formula & space group & theory & remark & maximum on-site magnetic moment [μ_B] & spontaneous magnetization [T] & energy of the lowest non-ferromagnetic order relative to the ferromagnetic state [meV per magnetic atom] \\
\hline
MnZr$_3$N$_5$ & P2/m, No. 10 & r2SCAN+rVV10 & - & 3.09 & 0.00 & -21 \\
Mn$_3$TiO$_6$ & P31m, No. 157 & r2SCAN+U & the magnetic order is undecided & 4.26 & 0.18 & -39 \\